Calculated properties

formula; functional; remark; binding energy of the free neutral atom to the sheet (positive if bound) [eV]
free-standing 2H-WSe2 monolayer with an adsorbed O atom; r2SCAN+rVV10; "the same atoms are lower as another defect; not checked against measurements"; 2.39
interstitial S inside the layer in free-standing monolayer 2H-WS2; HSE; "the same atoms are lower as another defect; not checked against measurements"; -4.21
free-standing 2H-MoS2 monolayer with an adsorbed I atom; r2SCAN+rVV10; not checked against measurements; 0.57
intralayer Si interstitial in free-standing monolayer 2H-MoTe2; HSE; not checked against measurements; 3.64
H adatom on a freestanding 1T-phase ZrSe2 monolayer; r2SCAN+rVV10; "depends on the cell's size; not checked against measurements"; 1.41
Mo adatom on free-standing monolayer h-BN; HSE; not checked against measurements; 0.02
interstitial C inside the layer in free-standing monolayer 1T-PtSe2; HSE; "the same atoms are lower as another defect; not checked against measurements"; 3.65
free-standing 2H-MoSe2 monolayer with an adsorbed Pt atom; HSE; not checked against measurements; 2.18
Ni adatom on a freestanding InSe monolayer; r2SCAN+rVV10; "the same atoms are lower as another defect; not checked against measurements"; 2.15
an adatom of Li on free-standing monolayer 1T-SnS2; r2SCAN+rVV10; "depends on the cell's size; not checked against measurements"; 2.86